Simulation summary

rock salt NiO was studied in r2SCAN+U, where its density ρ equals 6.78 g/cm3 and its ΔE vs. competing phases equals -93 meV/atom. When it is measured, the density is 6.67 g/cm³ (slightly nickel-deficient).

BaPtHg in P6_3/mmc was studied in r2SCAN+rVV10, where its density ρ equals 10.64 g/cm3, its ΔE vs. competing phases equals 35 meV/atom, its cohesive energy equals 3.72 eV/atom and its Fermi-level density of states equals 0.37 per eV per atom.

NaCa3Ag2As3 in Amm2 was studied in PBE, where its density ρ equals 4.76 g/cm3, its ΔE vs. competing phases equals -1 meV/atom, its cohesive energy equals 3.13 eV/atom and its Fermi-level density of states equals 0.002 per eV per atom.

Na4Mn3Si2O9 in P-62m was studied in r2SCAN+U, where its density ρ equals 2.87 g/cm3 and its ΔE vs. competing phases equals 106 meV/atom.

CoCO3 in R-3c was studied in r2SCAN+rVV10, where its density ρ equals 4.32 g/cm3, its ΔE vs. competing phases equals -77 meV/atom and its cohesive energy equals 5.68 eV/atom. Experimentally, CoCO3 (R-3c) has a density of 4.1 g/cm³ (spherocobaltite).

Within r2SCAN, ordered Ba0.5Ca0.5TiO3 in Fm-3m is found to have a density ρ of 5.06 g/cm3, a ΔE vs. competing phases of 57 meV/atom and a cohesive energy of 6.42 eV/atom.

W4Co4B3 in Pm was studied in PBE, where its density ρ equals 13.73 g/cm3, its ΔE vs. competing phases equals 138 meV/atom, its cohesive energy equals 6.81 eV/atom and its Fermi-level density of states equals 0.77 per eV per atom.

Within r2SCAN, EuAuGe in P6_3/mmc is found to have a density ρ of 9.86 g/cm3, a ΔE vs. competing phases of 28 meV/atom, a cohesive energy of 3.94 eV/atom and a Fermi-level density of states of 1.21 per eV per atom.

LaPd3Al2 in P6mm was studied in r2SCAN, where its density ρ equals 7.70 g/cm3, its cohesive energy equals 4.81 eV/atom and its Fermi-level density of states equals 0.51 per eV per atom.

Within r2SCAN, LaSiBO5 in P3_1 is found to have a density ρ of 4.64 g/cm3, a ΔE vs. competing phases of -26 meV/atom and a cohesive energy of 6.87 eV/atom.

V2O5 in F-43m was studied in r2SCAN+U, where its density ρ equals 3.20 g/cm3 and its ΔE vs. competing phases equals 277 meV/atom. As measured, V2O5 (Pmmn) has a density of 3.357 g/cm³.

Within r2SCAN, V2MoRuP4 in Pc is found to have a density ρ of 6.43 g/cm3, a cohesive energy of 5.10 eV/atom and a Fermi-level density of states of 0.391 per eV per atom.